DFT results

The (110) surface of PtCuAl4 in #67 (4.4 Å thick layer) was studied in DFT-PBE, where its computed band gap equals 0.00 eV.

Ga2Al2AsP3 in #6 was studied in DFT-PBEsol, where its formation energy equals -0.46 eV per atom.

Within DFT-PBE, the (11-20) surface of magnesium metasilicate in #161 (9.8 Å thick layer) is found to have a surface energy of 1.02 J/m².

Within AM05, a palladium-on-cobalt substitution in CoCuGe2 in #31 (25% Pd substitution) is found to have a density of states within about 0.4 eV of the Fermi level of 0.402 states/eV per atom.